We ran DFT-PBEsol on Ag₃Cu₃Sn₂ in No. 160 (at 4.5 GPa) and found that its average DOS within approximately ±0.2 eV of the Fermi level is 0.214 states/eV per atom.

When Al₄Ni₃Ag in No. 115 (uniaxially strained by +1.6% along [001], zero transverse strain) is calculated with SCAN+rVV10, the average DOS within approximately ±0.2 eV of the Fermi level is 0.323 states/eV per atom.

We ran DFT-r2SCAN on Mn₃FeNi₄ in No. 123 and found that its lowest zone-center optical phonon frequency (negative if imaginary) is 81.07 cm-1.

When Ti₂GaC in No. 160 is calculated with DFT-r2SCAN, the average DOS within approximately ±0.2 eV of the Fermi level is 0.292 states/eV per atom and the avg. Fermi velocity vF is 4.760 10⁵ m/s.

We ran MS0 on Ti₅Mo in No. 164 and found that its V/N is 16.6 Å3/atom.

We ran SevenNet-l3i5 (machine-learned potential) on PbAl₂ZrO₆ in No. 38 and found that its isotropic shear modulus μ (Hill approximation) is 68.77 GPa, its Hill Young's modulus EH is 177.2 GPa, its Poisson's ratio (Hill) is 0.288, its longitudinal sound velocity vl (polycrystalline) is 6.011 km s⁻¹, its speed of sound (shear waves, polycrystal) is 3.277 km s⁻¹ and its θD^el is 480.4 K.

When AuAgO₂ in No. 166 (in the unit cell of ScAgO₂) is calculated with rSCAN, the average DOS within approximately ±0.2 eV of the Fermi level is 0.746 states/eV per atom and the avg. Fermi velocity vF is 2.299 10⁵ m/s.

When Cu2HgPbSe2Te2 in C2 (-3% uniaxial strain along [001]) is calculated with PET-MAD-S 1.6 (machine-learned potential), the V/N is 28.2 Å3/atom.

We ran evGW@r2SCAN on MgMnF₆ in No. 149 and found that its calculated Eg is 8.56 eV.

We ran DFT-HSE06 on Pb₄Ge₃Sn in No. 38 (at 1 GPa) and found that its calculated Eg is 0.00 eV.

When LuSnO in No. 129 is calculated with DFT-PBEsol, the V/N is 18.7 Å3/atom.

We ran DFT-HSE06 on Ba₂SrTa₂O₈ in No. 166 (in the unit cell of Ba₂SrV₂O₈) and found that its mean NN distance is 1.985 Å and its average of the 4 shortest interatomic distances from the Ta site is 1.831 Å.